DFT results

formula & symmetry & case & functional & remark & activation barrier for 3D migration neglecting zero-point vibrational energy [eV] & ZPE-corrected migration barrier for 3D diffusion [eV] \\
\hline
tantalum boride (TaB2) & #191 & interstitial fluorine (F_i) diffusion & r²SCAN & not checked against measurements; the real crystal is probably full of vacancies, unlike this ideal one & 1.11 & 1.09 \\